crystal & case & functional & remark & quadrupole coupling C_Q of ¹⁷O [MHz] \\
\hline
amorphous phase of InGaZnO$_{4}$ (3 K/ps quench) & O atom (bonded to 1 In, 1 Ga and 2 Zn; 2.91 Å from the defect) at an O vacancy (charge 0; the missing O was bonded to 3 In and 1 Zn; nearest metals In at 1.4 Å, In at 2.0 Å, In at 2.7 Å, Zn at 2.7 Å and Ga at 3.1 Å) & LAK on r²SCAN geometries & such values missed their lab check; a learned potential made the glass; it may ionize in a larger cell; the sign means little, as η is near 1 & 2.26 \\
amorphous indium gallium zinc oxide with an atomic ratio of In:Ga:Zn = 5:1:6 & O atom (bonded to 2 In and 1 Zn at 1.95 to 2.07 Å), undefected host, quenched structure no. 1 & HSE06 on r²SCAN geometries & such values missed their lab check; a learned potential made the glass & 4.10 \\
amorphous indium gallium zinc oxide with an atomic ratio of In:Ga:Zn = 2:1:1 & O atom (bonded to 1 In and 2 Ga; 2.64 Å from the defect) at interstitial H (charge -1; as a hydroxyl; nearest metals Ga at 2.5 Å, Ga at 2.6 Å, In at 2.7 Å, In at 2.7 Å and In at 2.8 Å) & LAK on r²SCAN geometries & such values missed their lab check; a learned potential made the glass; metals trap two of the electrons, and in HSE06 such forms are almost never as stable as charge +1; includes a lasting rearrangement of the glass & 4.24 \\
amorphous oxide of In and Ga in the atomic ratio 3:1 & O atom (bonded to 3 In and 1 Ga at 1.88 to 2.25 Å), undefected host, quenched structure no. 3 & LAK on r²SCAN geometries & such values missed their lab check; a learned potential made the glass & 1.30 \\